Simulation summary

With rev-vdW-DF2, we obtain for the band of the symmetric C-H stretch of CH2 bonded to C and N (the higher in wavenumber of 2 such; one mode per cell) at the reacting site after the step Hf(NEtMe)4 → Hf(NEtMe)3* + NEtMe* on bare Si(100), with buckled dimers (p(2×2)) (1.2 nm² cell) (remark: the product may have lower forms) a mean length of the stretching bonds of 1.107 Å. With PBEsol, we obtain for the band of the Si-O stretch of O bonded to Hf and Si (mixed with the symmetric Hf-O stretch of O bonded to Hf and Si; motion of the slab's own bonds; the highest in wavenumber of 3 such; one mode per cell) at the reacting site after the step O-H* + (O)2HfCl2* → (O)3HfCl* + HCl (earlier: HfCl4 binds at O-H and loses Cl as HCl, then the grafted group loses Cl as HCl to another O-H) on SiO$_{2}$ (amorphous, surface OH: 4.1 nm⁻²) (slab model with a cell area of 1.5 nm²) (remark: one small patch, and a learned potential made the glass; the product may have lower forms) a mean length of the stretching bonds of 1.619 Å.